Computed values

r2SCAN+rVV10 run on MoSeTe/bismuth selenide bilayer (remark: unreliable, as it has next to no gap) finished: areal binding energy = 15.54 meV/Å^2, vertical distance between the layers = 3.622 Å, potential step due to the interface dipole = -0.179 eV
r2SCAN+rVV10 run on MoxW1−xS2 (x = 0.25)/hafnium diselenide bilayer finished: areal binding energy = 15.62 meV/Å^2, vertical distance between the layers = 3.436 Å, potential step due to the interface dipole = -0.024 eV
r2SCAN+rVV10 run on MoSTe/tungsten disulfide bilayer finished: areal binding energy = 18.17 meV/Å^2, vertical distance between the layers = 3.679 Å, potential step due to the interface dipole = -0.102 eV
r2SCAN+rVV10 run on HfSSe/ZrSSe bilayer finished: areal binding energy = 13.90 meV/Å^2, vertical distance between the layers = 3.425 Å, potential step due to the interface dipole = -0.025 eV
r2SCAN+rVV10 run on Mo0.25W0.75S2 on MoSeTe finished: areal binding energy = 17.64 meV/Å^2, vertical distance between the layers = 3.673 Å, potential step due to the interface dipole = 0.085 eV
r2SCAN+rVV10 run on hafnium disulfide/magnesium thioaluminate bilayer finished: areal binding energy = 12.97 meV/Å^2, vertical distance between the layers = 3.377 Å, potential step due to the interface dipole = 0.087 eV
r2SCAN+rVV10 run on PtSeTe/WSi2N4 bilayer finished: areal binding energy = 16.57 meV/Å^2, vertical distance between the layers = 3.595 Å, potential step due to the interface dipole = 0.184 eV
r2SCAN+rVV10 run on In2Se3-tet/gallium germanium telluride bilayer finished: areal binding energy = 12.18 meV/Å^2, vertical distance between the layers = 3.665 Å, potential step due to the interface dipole = 0.10 eV
r2SCAN+rVV10 run on BiClTe/In2Se3-oct bilayer finished: areal binding energy = 12.42 meV/Å^2, vertical distance between the layers = 3.545 Å, potential step due to the interface dipole = -0.174 eV
r2SCAN+rVV10 run on tungsten ditelluride/MoSi2N4 bilayer finished: areal binding energy = 19.04 meV/Å^2, vertical distance between the layers = 3.621 Å, potential step due to the interface dipole = 0.132 eV
r2SCAN+rVV10 run on tin disulfide/WSeTe bilayer (remark: unreliable, as it has next to no gap) finished: areal binding energy = 14.96 meV/Å^2, vertical distance between the layers = 3.682 Å, potential step due to the interface dipole = 0.277 eV
r2SCAN+rVV10 run on ZrSSe on WTeS finished: areal binding energy = 15.70 meV/Å^2, vertical distance between the layers = 3.364 Å, potential step due to the interface dipole = 0.043 eV